| compound | space group | theory | remark | formation energy [eV per atom] |
|---|---|---|---|---|
| B1 C3 V6 | R3 | SCAN | doubtful: it includes the strain energy of another functional's geometry | -0.51 |
| Al1 Au2 Ga1 Ti2 | P-4m2 | DFT (PBEsol) | - | -0.45 |